Computed values

| crystal | case | theory | remark | result |
|---|---|---|---|---|
| subsurface interstitial H beneath the ferromagnetic Co(0001) surface | 10.5 H/nm² adlayer (5 per cell), weakest-bound atom placed in its most stable position 2.15 to 4.3 Å beneath the surface, all others adsorbed | rev-vdW-DF2 | - | maximum host displacement Δr<sub>max</sub> due to all H atoms in the cell 0.05 Å; substrate distortion energy E<sub>dist</sub> per cell from all hydrogen atoms combined 0.08 eV |
| O(ads) on the Cu (111) facet | 9.9 O/nm² adlayer (5 per cell), weakest-bound atom in its most stable position, in the presence of the other adatoms | rev-vdW-DF2 | the layer reconstructs the surface, and other reconstructions may be lower; metastable, as a structure with a displaced host atom lies over 1 eV lower | maximum host displacement Δr<sub>max</sub> due to all O atoms in the cell 1.51 Å; substrate distortion energy E<sub>dist</sub> per cell from all oxygen atoms combined 3.75 eV |
| subsurface interstitial F under the Si-terminated NiSi2(111) surface | the most weakly bound atom of an adsorbed layer of 9.8 F atoms/nm² (5 per cell), with the others left on the surface, most stable site up to 2.58 Å deep | rev-vdW-DF2 | - | maximum host displacement Δr<sub>max</sub> due to all F atoms in the cell 1.60 Å; substrate distortion energy E<sub>dist</sub> per cell from all fluorine atoms combined 2.72 eV |
| interstitial P in the subsurface of Si-terminated tetragonal WSi<sub>2</sub>(112) | 1.2 P atoms/nm², lowest-energy site 2.15–4.3 Å below the surface | rev-vdW-DF2 | metastable, as a structure with a displaced host atom lies over 1 eV lower | max. host atom displacement 1.09 Å; strain energy in the host matrix 5.13 eV |
| transition state for F diffusion into Al/Co-terminated CoAl(110) | the most weakly bound atom of an adsorbed layer of 10.3 F atoms/nm² (7 per cell), with the others left on the surface, between its most stable site on the surface and that 2.15 to 4.3 Å deep | rev-vdW-DF2 | the saddle leads to a state with another adatom moved | maximum host displacement Δr<sub>max</sub> due to all F atoms in the cell 0.52 Å; substrate distortion energy E<sub>dist</sub> per cell from all fluorine atoms combined 2.63 eV |
| transition state for H diffusion into Pt(111) | H coverage 10.6 nm⁻² (5 per cell), least strongly bound atom between its lowest-energy surface and subsurface (depth ≤ 2.15 Å) sites, others stay on the surface | rev-vdW-DF2 | - | maximum host displacement Δr<sub>max</sub> due to all H atoms in the cell 0.45 Å; substrate distortion energy E<sub>dist</sub> per cell from all hydrogen atoms combined 0.56 eV |
| F(ads) on the W (100) facet | lowest-energy site at a coverage of 1.2 F/nm² | rev-vdW-DF2 | - | max. host atom displacement 0.11 Å; strain energy in the host matrix 0.13 eV |
| atomic S on the Si-terminated MnP-type RhSi(011) surface | axes b < a < c, 1.3 S atoms/nm², most stable site | rev-vdW-DF2 | - | max. host atom displacement 0.30 Å; strain energy in the host matrix 0.30 eV |